Calculated properties

r²SCAN gives an Au atom occupying a Cu lattice site (next to 3 Co and 9 Cu) in CoCu intermetallic [R-3m] (6.25% Au substitution) a density of states within about 0.4 eV of the Fermi level of 0.576 states/eV per atom, a spin polarisation near the Fermi level of -53.33 %, a net spin moment of the cell of 29.29 μB and a largest spin moment on one atom of 1.933 μB.
r²SCAN gives a neutral Bi-on-Se antisite in Bi3Se3O [P63/m] (periodic cell with 28 atoms) a mean outward shift of the defect site's first shell of neighbours of 0.007 Å and a largest shift of a host atom of 0.145 Å.
r²SCAN predicts that the (11-20) surface plane of Mn2Fe5Co intermetallic [P-6m2] (film thickness 6.1 Å) has a net magnetic moment of 3.0 μB per atom.
N12 gives the neutral Nb vacancy (site 3 of 3) in Nb7Pt intermetallic [R-3m] (periodic cell with 32 atoms) a density of states within about 0.4 eV of the Fermi level of 0.960 states/eV per atom.
r²SCAN gives Zr substituting for Sc in B2 ScRu [Pm-3m] (1 in 16) a density of states within about 0.4 eV of the Fermi level of 0.827 states/eV per atom.
PBEsol predicts that LiNbIrAl intermetallic [F-43m] has a bulk modulus of 181 GPa.
r²SCAN gives Bi substituting for Sb in La3Mn2Sb3O14 [R-3m] (1 in 6) a lattice constant a of 7.533 Å, a lattice constant c of 17.95 Å, a mean distance from the doped site to its 6 nearest neighbours of 2.376 Å and a change in volume per atom of -0.262 %.
MACE-MPA-0 (machine-learned potential) predicts that ruthenium nickel aluminum silicide (Ru2Ni3Al2Si3) [Amm2] has a highest zone-centre vibration of the computed cell of 382.8 cm⁻¹.
GAM gives copper silver titanium telluride (Cu2Ag2TiTe4) [C2] a volume of 30 Å³ per atom.
r²SCAN gives Se substituting for S (site 1 of 2) in Cs2Ni3S4 [P63/mmc] (1 in 16) a lattice constant a of 5.865 Å, a lattice constant c of 15.26 Å, a mean distance from the doped site to its 3 nearest neighbours of 2.325 Å and a change in volume per atom of 0.662 %.
r2SCAN-L gives a neutral Sb vacancy (site 2 of 4) in InGa3Sb4 [Pm] (32-atom cell, from the pure elements) (remark: doubtful: it includes the strain energy of another functional's geometry) a formation energy of 2.4 eV.
LDA predicts that zirconium tin selenide (ZrSnSe4) [Cmc21] has a theoretical widest gap near the Fermi level of 0.332 eV and a theoretical gap between filled and empty levels of 0.332 eV.
PET-OMat-S+D3(BJ) (machine-learned potential) gives a Ru atom occupying an Y lattice site in 2H delafossite CuYO2 (site fraction 1/8) a substitution energy of 8.4 eV.
PBEsol+DMFT predicts that Si substituting for Ga (site 1 of 2) in HfTiFe2Ir2Ga2 [P-4m2] (1 in 8) has a largest lasting moment of a d shell in the paramagnet of 0.353 μB and a largest instantaneous moment of a d shell of 1.713 μB.
HSE06 gives CuSn2 [Fm-3m] a volume of 22 Å³ per atom.
HSE06 gives the neutral Si vacancy (site 3 of 5) in Sn5Ge2Si5 [P3m1] (periodic cell with 36 atoms) a density of states within about 0.4 eV of the Fermi level of 0.162 states/eV per atom.
BEEF-vdW gives a neutral Cu-on-Zr antisite in Zr4NiCu [P4/mcc] (24-atom cell, from the pure elements) (remark: doubtful: it includes the strain energy of another functional's geometry) a formation energy of 0.6 eV.
PBEsol gives the (110) surface plane of Li2SiO3 [Cmc21] (film thickness 14.0 Å) an ionization potential of 5.9 eV.
HISS predicts that the neutral Au vacancy (next to 1 Co, 1 Cu and 6 Sn) in CoAu2Cu3Sn6 intermetallic [P3m1] (periodic cell with 36 atoms) has a density of states within about 0.4 eV of the Fermi level of 0.325 states/eV per atom.
HSE06 predicts that an Au atom occupying a Cu lattice site (5-fold site) in strontium silver copper phosphide (Sr2AgCu3P4) [C222] (site fraction 1/9) has a density of states within about 0.4 eV of the Fermi level of 0.247 states/eV per atom.
HISS predicts that the (11-20) surface plane of heterogenite (HCoO2) [R-3m] (film thickness 11.4 Å) has a largest spin moment on one atom of 3.002 μB.
HISS gives the neutral N vacancy (site 4 of 6) in zirconium titanium niobium nitride (Zr2Ti3NbN6) [Pmm2] (periodic cell with 48 atoms) a density of states within about 0.4 eV of the Fermi level of 0.300 states/eV per atom.
PBEsol gives In substituting for Sn in VSnO2 [R-3m] (1 in 7) a density of states within about 0.4 eV of the Fermi level of 0.691 states/eV per atom, a spin polarisation near the Fermi level of 81.38 % and a largest spin moment on one atom of 1.496 μB.
r2SCAN+SOC gives Ti3MoGa2 intermetallic [P4/mmm] a density of states within about 0.4 eV of the Fermi level of 0.633 states/eV per atom.